{"formula": "Sr3IrO6", "sg": "R-3", "xc": "HSE06", "calculated band gap [eV]": 2.1}
{"formula": "B2 CoGa", "sg": "Pm-3m", "xc": "GGA-PBEsol", "calculated band gap [eV]": 0.0}
{"formula": "GdAu15Se16", "sg": "P2/m", "xc": "HSE06", "calculated band gap [eV]": 0.4}
{"formula": "Ti48Si15I", "sg": "P-6m2", "case": "non-spin-polarized", "xc": "r²SCAN", "calculated band gap [eV]": 0.0}
{"formula": "SnV2O7", "sg": "Pa-3", "xc": "HSE06", "calculated band gap [eV]": 4.3}
{"formula": "La2O3", "sg": "C2/m", "experiment": "La2O3 (P-3m1): band gap 5.5 eV", "xc": "HSE06", "calculated band gap [eV]": 4.3}
{"formula": "ScAl3F12", "sg": "R-3c", "xc": "HSE06", "calculated band gap [eV]": 9.4}
{"formula": "Sr4Sb2O", "sg": "I4mm", "xc": "HSE06", "calculated band gap [eV]": 1.6}
{"formula": "Bi2Zr6O15", "sg": "P21", "xc": "HSE06", "calculated band gap [eV]": 3.5}
{"formula": "W3CrNi4B4", "sg": "Pmn21", "xc": "r²SCAN", "calculated band gap [eV]": 0.0}
{"formula": "Bi3HfTiTa11O36", "sg": "P1", "xc": "r2SCANh", "calculated band gap [eV]": 3.9}
{"formula": "ZrCoNiGaAl4", "sg": "I4mm", "xc": "r²SCAN", "calculated band gap [eV]": 0.0}
{"formula": "Ag4(SO4)Te", "sg": "P213", "xc": "HSE06", "calculated band gap [eV]": 1.6}
{"formula": "Co2Si-type Ni2Ge", "xc": "r²SCAN", "calculated band gap [eV]": 0.0}
{"formula": "Cs2Mg2AlSbTe3", "sg": "Cm", "xc": "HSE06+D3", "calculated band gap [eV]": 2.3}
{"formula": "Ca7Ta16TeO48", "sg": "Cm", "xc": "r2SCANh", "calculated band gap [eV]": 1.7}
{"formula": "PtSi", "sg": "P63/mmc", "experiment": "PtSi (phase not stated): band gap 0 eV (metallic, no gap)", "xc": "r²SCAN", "calculated band gap [eV]": 0.0}
{"formula": "RbTbS2", "sg": "R-3m", "xc": "r²SCAN", "remark": "4f levels left out", "calculated band gap [eV]": 2.7}
{"formula": "YAl3S6", "sg": "P-31c", "xc": "HSE06", "calculated band gap [eV]": 4.3}
{"formula": "FeTaW6Se16", "sg": "Amm2", "xc": "HSE06", "calculated band gap [eV]": 0.0}
{"formula": "Si31P2Se31S32", "sg": "P1", "xc": "vdW-DF3-opt2", "calculated band gap [eV]": 0.6}
{"formula": "BiAlWO6", "sg": "Pna21", "xc": "DD-r2SCANH with spin-orbit coupling", "calculated band gap [eV]": 3.9}
{"formula": "Te24O49", "sg": "P1", "xc": "HSE06", "calculated band gap [eV]": 4.2}
{"formula": "Ca3Gd9Al13Si7O44N4", "sg": "C2", "xc": "HSE06", "calculated band gap [eV]": 4.2}